FeAl3Si2 (Pbcn) by WC (remark: doubtful: it includes the strain energy of another functional's geometry) => heat of formation -0.30 eV/atom
Ta-W-Mo compound Ta2WMo8 (C2/m, monoclinic) by r2SCAN+SOC (remark: doubtful: it includes the strain energy of another functional's geometry) => heat of formation -0.08 eV/atom
ordered AlAs0.4P0.4Sb0.2 (Imm2, orthorhombic) by DFT (LDA) (remark: doubtful: it includes the strain energy of another functional's geometry) => heat of formation -0.44 eV/atom
KRbSn2SO2 (C2/m, monoclinic) by SCAN (remark: doubtful: it includes the strain energy of another functional's geometry) => heat of formation -1.33 eV/atom
ordered In0.5Ga0.5S (Cm, monoclinic) by mBEEF (remark: doubtful: it includes the strain energy of another functional's geometry) => heat of formation -0.60 eV/atom
orthorhombic nickel diselenide by r2SCAN+rVV10 => heat of formation -0.28 eV/atom [expt.: NiSe2 (Pa-3): formation enthalpy -26 kcal/mol (298 K)]
Sr-Mg-La-In compound SrMgLaIn (P4mm, tetragonal) by r2SCAN+SOC (remark: doubtful: it includes the strain energy of another functional's geometry) => heat of formation -0.34 eV/atom
Pt-Pd-In compound Pt2Pd4In (C2/m, monoclinic) by DFT (PBEsol) => heat of formation -0.28 eV/atom